Calculated properties

Sc₅Ti₃N₈ (R3̄m) | r2SCAN meta-GGA | average volume per atom 11 Å³ per atom